Lu0.875Sc0.125VO4 [I41/amd], substitutionally disordered alloy | r²SCAN | V/N 12.6 Å3/atom
Bi2O2.833S0.167 [P21/c], substitutionally disordered alloy | r²SCAN | V/N 17.6 Å3/atom